Within r²SCAN on HSE06 geometries, a V_Si-C_Si pair in silicon-I (charge +1, spin 1/2, about C3v symmetry, nucleus: Si with 1 C at 1.91 Å and 3 Si at 2.38 to 2.41 Å, 1.91 Å from the atom with the most spin, mean of 3 alike) (remark: sensitive to the k-mesh) is found to have a site spin magnetisation (Voronoi-cell integration) of -0.001 electrons.
A H_i-V_C pair in 3C-silicon carbide (3C polytype, charge 0, spin 1/2, about C2v symmetry, nucleus: Si with 4 C at 1.89 Å, 3.01 Å from the atom with the most spin, mean of 2 alike) was studied in DFT-HSE06, where its site spin magnetisation (Voronoi-cell integration) equals 0.017 electrons, its s-orbital spin population in the atom's PAW sphere equals 0.003 electrons, its l = 1 component of the spin population in the atom's PAW sphere equals 0.005 electrons and its d-orbital spin population in the atom's PAW sphere equals 0.003 electrons.